First-principles data

Q³ α-cristobalite SiO2(101) surface (4.9 SiOH nm⁻²), band of the bend of OH bonded to Si (mixed with the motion of the slab's own bonds; the 3rd highest in wavenumber of 3 such; one mode per cell) at the reacting site after the step Ge-O-H* + HfCl4 → Ge-O-HfCl3* + HCl (earlier: GeCl4 binds at O-H and loses Cl as HCl, then H2O replaces the grafted group's Cl with OH, releasing HCl (three times)), 1.6 nm² per periodic cell
functional: DFT-PBEsol
remark: such values missed their lab check in r2SCAN+rVV10; the product may have lower forms; less sure, as it couples to atoms that were held
harmonic wavenumber: 860 cm⁻¹